Simulation summary

- C₁₀H₈N₂S₂ in P2₁/c, monoclinic: HSE06+D3 shortest distance from S to its first shell of neighbours 1.720 Å, longest distance from S to its first shell of neighbours 1.739 Å
- PtVMoS6 in Cm: r²SCAN+rVV10 shortest distance from S to its first shell of neighbours 2.315 Å, longest distance from S to its first shell of neighbours 2.516 Å